Simulation summary

harmonic transition-state theory on r2SCAN+rVV10//rev-vdW-DF2 predicts that the bond-breaking step CH3CH2I* → C2H5* + iodine adatom on molybdenum (110) with a preadsorbed CH2CHCH2 density of 2.7 nm⁻² (1.12 nm² cell) (remark: the same calculation in rev-vdW-DF2 missed its lab check on clean surfaces' barriers) has a log10 of the forward rate constant in s⁻¹ (200 °C) of 11.5, a log10 of the forward rate constant in s⁻¹ (300 °C) of 11.7, a log10 of the forward rate constant in s⁻¹ (400 °C) of 11.9 and a log10 of the backward rate constant in s⁻¹ (300 °C, per site at unit coverages) of -7.3.
harmonic transition-state theory on rev-vdW-DF2 gives the reaction CHCC* → CH* + C2* on Al-terminated D0₂₃-ZrAl3(110) (remark: this method missed its lab check on barriers) a log10 of the forward rate constant in s⁻¹ (200 °C) of -2.6, a log10 of the forward rate constant in s⁻¹ (300 °C) of 0.1, a log10 of the forward rate constant in s⁻¹ (400 °C) of 2.0 and a log10 of the backward rate constant in s⁻¹ (300 °C, per site at unit coverages) of 3.6.
harmonic transition-state theory on rev-vdW-DF2 gives breakdown of CC(O)CHC(O)O already adsorbed on rhodium (100) into OC(O)CHCO* and adsorbed C (remark: this method missed its lab check on barriers) a log10 of the forward rate constant in s⁻¹ (200 °C) of 4.3, a log10 of the forward rate constant in s⁻¹ (300 °C) of 5.9, a log10 of the forward rate constant in s⁻¹ (400 °C) of 7.1 and a log10 of the backward rate constant in s⁻¹ (300 °C, per site at unit coverages) of -2.5.
harmonic transition-state theory on rev-vdW-DF2 predicts that Ir(hfac)(CO)2* → Ir(hfac)(CO)* + CO* on Ir(111) + 11.2 Al/nm² (1.61 nm² cell, hfac: hexafluoroacetylacetonate) (remark: this method missed its lab check on clean surfaces' barriers; the surface itself rearranges; it may split as it lands; the search may have missed a lower arrangement of the layer; may be too fast, as any rise to the separated fragments isn't counted) has a log10 of the forward rate constant in s⁻¹ (200 °C) of 3.1, a log10 of the forward rate constant in s⁻¹ (300 °C) of 4.8 and a log10 of the forward rate constant in s⁻¹ (400 °C) of 5.9.
harmonic transition-state theory on optB88-vdW//rev-vdW-DF2 predicts that H elimination from adsorbed CH4 to adsorbed CH3 on Si-terminated Mo3Si(110) already carrying 7.4 CH3/nm² (1.35 nm² cell) (remark: the same calculation in rev-vdW-DF2 missed its lab check on clean surfaces' barriers; the layer has a lower arrangement that the search missed; the barrier may be too high, as the path starts above the reactants' lowest state; the layer rearranges into a higher form than its reference, and a lower one may exist) has a log10 of the forward rate constant in s⁻¹ (200 °C) of -3.9, a log10 of the forward rate constant in s⁻¹ (300 °C) of -1.6, a log10 of the forward rate constant in s⁻¹ (400 °C) of 0.1 and a log10 of the reaction probability per collision from the gas (300 °C, if the layer doesn't block it) of -12.8.
harmonic transition-state theory on optB88-vdW//rev-vdW-DF2 predicts that the formation of Al(CH3CH(CH2)CH3)* and Cl* from Al(CH3CH(CH2)CH3)Cl* on the Al-terminated (100) facet of NiAl (remark: the same calculation in rev-vdW-DF2 missed its lab check on barriers) has a log10 of the forward rate constant in s⁻¹ (200 °C) of 11.8, a log10 of the forward rate constant in s⁻¹ (300 °C) of 11.9, a log10 of the forward rate constant in s⁻¹ (400 °C) of 12.0 and a log10 of the backward rate constant in s⁻¹ (300 °C, per site at unit coverages) of 7.3.
harmonic transition-state theory on rev-vdW-DF2 gives the reaction Sc(N(CH3)2)3* → Sc(N(CH3)2)2* + N(CH3)2* on Sc/Si-terminated ScSi(010) (axes c < a < b) (remark: this method missed its lab check on barriers) a log10 of the forward rate constant in s⁻¹ (200 °C) of 3.4, a log10 of the forward rate constant in s⁻¹ (300 °C) of 5.1, a log10 of the forward rate constant in s⁻¹ (400 °C) of 6.3, a log10 of the backward rate constant in s⁻¹ (300 °C, per site at unit coverages) of 11.7 and a log10 of the reaction probability per collision from the gas (300 °C) of 0.0.
harmonic transition-state theory on optB88-vdW//rev-vdW-DF2 predicts that the reaction SiI* + H* → HI* + Si* on Mo/Si-terminated tetragonal MoSi2(110) (remark: the same calculation in rev-vdW-DF2 missed its lab check on barriers; no saddle was found on the path) has a log10 of the forward rate constant in s⁻¹ (200 °C, per site at unit coverages) of -3.1, a log10 of the forward rate constant in s⁻¹ (300 °C, per site at unit coverages) of -0.1, a log10 of the forward rate constant in s⁻¹ (400 °C, per site at unit coverages) of 2.1 and a log10 of the backward rate constant in s⁻¹ (300 °C, per site at unit coverages) of 7.4.
harmonic transition-state theory on rev-vdW-DF2 predicts that the elementary step Hf(CH3O)* → CH3O* + Hf* on an Si-terminated HfSi(210) slab (lattice setting b < c < a) (remark: this method missed its lab check on barriers; the saddle has no imaginary mode on a rigid slab) has a log10 of the forward rate constant in s⁻¹ (200 °C) of -2.9, a log10 of the forward rate constant in s⁻¹ (300 °C) of -0.1, a log10 of the forward rate constant in s⁻¹ (400 °C) of 1.8 and a log10 of the backward rate constant in s⁻¹ (300 °C, per site at unit coverages) of 7.7.
harmonic transition-state theory on rev-vdW-DF2 predicts that the reaction Ru(acac)2(CO)2* → Ru(CH3C(O)CHC(CH2)O)(acac)(CO)2* + H* on Al/Ru-terminated RuAl(110) (acac: acetylacetonate) (remark: this method missed its lab check on barriers) has a log10 of the forward rate constant in s⁻¹ (200 °C) of 13.0, a log10 of the forward rate constant in s⁻¹ (300 °C) of 13.1, a log10 of the forward rate constant in s⁻¹ (400 °C) of 13.1, a log10 of the backward rate constant in s⁻¹ (300 °C, per site at unit coverages) of 2.6 and a log10 of the reaction probability per collision from the gas (300 °C) of 0.0.
harmonic transition-state theory on r2SCAN+rVV10//rev-vdW-DF2 gives the reaction CH3N(C)CH2CH(CH3)O* → CH3N(C)CH2C(CH3)O* + H* on Ni(111) (remark: the same calculation in rev-vdW-DF2 missed its lab check on barriers) a log10 of the forward rate constant in s⁻¹ (200 °C) of 2.9, a log10 of the forward rate constant in s⁻¹ (300 °C) of 4.8, a log10 of the forward rate constant in s⁻¹ (400 °C) of 6.2 and a log10 of the backward rate constant in s⁻¹ (300 °C, per site at unit coverages) of 7.3.
harmonic transition-state theory on optB88-vdW//rev-vdW-DF2 predicts that SiH3CH3* → CH3* + SiH3* on C54-TiSi2(111) (Si-terminated) with 5.9 I/nm² preadsorbed (1.36 nm² cell) (remark: the same calculation in rev-vdW-DF2 missed its lab check on clean surfaces' barriers; the layer has a lower arrangement that the search missed; DFT didn't follow the whole path) has a log10 of the forward rate constant in s⁻¹ (200 °C) of -8.9, a log10 of the forward rate constant in s⁻¹ (300 °C) of -5.7, a log10 of the forward rate constant in s⁻¹ (400 °C) of -3.4 and a log10 of the reaction probability per collision from the gas (300 °C, if the layer doesn't block it) of -16.9.
harmonic transition-state theory on rev-vdW-DF2 gives the elementary step Ti(CH3)Cl3(ads) + Al(ads) → Ti(CH3)Cl2(ads) + AlCl(ads) on Al-terminated Al3Ti(110) at a precoverage of 17.1 Al nm⁻² (1.4 nm² cell) (remark: this method missed its lab check on clean surfaces' barriers; the surface itself rearranges; the layer rearranges into a higher form than its reference, and a lower one may exist; the program warned about an electronic state; the barrier may be too low, as DFT didn't follow the whole path; DFT didn't follow the whole path; may be too fast, as any rise to the separated fragments isn't counted) a log10 of the forward rate constant in s⁻¹ (200 °C, per site at unit coverages) of 11.3, a log10 of the forward rate constant in s⁻¹ (300 °C, per site at unit coverages) of 11.5 and a log10 of the forward rate constant in s⁻¹ (400 °C, per site at unit coverages) of 11.6.
harmonic transition-state theory on rev-vdW-DF2 predicts that the bond-breaking step that turns adsorbed SiHI3 into adsorbed SiI3 plus hydrogen adatom on Co/Si-terminated CoSi2(110) (remark: this method missed its lab check on barriers; it probably has a faster way to split; the saddle is mainly another motion than the bond's breaking) has a log10 of the forward rate constant in s⁻¹ (200 °C) of 9.8, a log10 of the forward rate constant in s⁻¹ (300 °C) of 10.3, a log10 of the forward rate constant in s⁻¹ (400 °C) of 10.6, a log10 of the backward rate constant in s⁻¹ (300 °C, per site at unit coverages) of 0.5 and a log10 of the reaction probability per collision from the gas (300 °C) of 0.0.
harmonic transition-state theory on r2SCAN+rVV10//rev-vdW-DF2 predicts that the reaction Ru(cymene)(tmm)* + O* → Ru(tmm)* + cyclo[C(CH(CH3)2)CH(O)CHC(CH3)CHCH]* on Ru(0001) precovered with 7.5 O per nm² (1.59 nm² cell, cymene: p-cymene, tmm: trimethylenemethane) (remark: the same calculation in rev-vdW-DF2 missed its lab check on clean surfaces' barriers; only an estimate, as no saddle converged; may be too fast, as any rise to the separated fragments isn't counted) has a log10 of the forward rate constant in s⁻¹ (200 °C, per site at unit coverages) of -14.7, a log10 of the forward rate constant in s⁻¹ (300 °C, per site at unit coverages) of -9.9 and a log10 of the forward rate constant in s⁻¹ (400 °C, per site at unit coverages) of -6.5.
harmonic transition-state theory on r2SCAN+rVV10//rev-vdW-DF2 gives the reaction Cu(P(CH3)3)(Cp)* → Cu(P(CH3)3)* + (Cp)* on Al-terminated θ-CuAl2(001) precovered with 3.3 (Cp) per nm² (1.83 nm² cell) (remark: the same calculation in rev-vdW-DF2 missed its lab check on clean surfaces' barriers; the barrier may be far too high, as the path may not begin at the reactant's lowest pose; the surface itself rearranges; the layer rearranges into a higher form than its reference, and a lower one may exist; the search may have missed a lower arrangement of the layer; may be too fast, as any rise to the separated fragments isn't counted) a log10 of the forward rate constant in s⁻¹ (200 °C) of 7.6, a log10 of the forward rate constant in s⁻¹ (300 °C) of 8.1 and a log10 of the forward rate constant in s⁻¹ (400 °C) of 8.5.